DFT results

Ni (Fm-3m), B step (close-packed, with a triangular microfacet) on the (111) surface, unreconstructed, one layer high, from the vicinal (331) surface with terraces 5.0 Å wide by DFT (PBEsol) => lowering of the step energy by relaxation (per period) 50 meV, number of missing neighbours per period (within 2.94 Å, beyond the terraces') 2, step period 2.45 Å, step height 2.00 Å